Computed values

With r2SCAN+rVV10, we obtain for RbNaIrO₄ (space group C2/c) a ρ_calc of 5.67 g/cm3, an E_hull (compound itself excluded from the hull) of 50 meV per atom and an E_coh of 4.26 eV/atom.

With r²SCAN, we obtain for pyrochlore Cd₂Ir₂O₇ a calculated band-gap energy of 0.00 eV.

Calculations on Li15Sb2As3 (space group Cmcm) with r2SCANh yield a calculated direct band gap of 1.42 eV, a calculated band gap in the presence of spin-orbit coupling of 1.19 eV, a ρ_calc of 2.73 g/cm3 and an E_hull (compound itself excluded from the hull) of 11 meV per atom.

Calculations on Fe₂GeN₃ (space group C222₁) with r²SCAN yield a ρ_calc of 5.59 g/cm3 and an E_coh of 4.71 eV/atom.

With r²SCAN, we obtain for LiTl₂LuCl₆ (space group Fm-3m) a net magnetization of 0.00 μB per atom.

With r2SCAN+D4, we obtain for (SOCl₂)(POCl₃) (space group P1) a mean atomic volume of 24.9 Å^3/atom.

Calculations on magnesium scandium sulfide thiospinel (no spin) with PBE yield a compression modulus of 70 GPa.

Calculations on CoVO₄ (space group Imma) with r2SCAN+U yield a ρ_calc of 5.14 g/cm3 and an E_hull (compound itself excluded from the hull) of 80 meV per atom.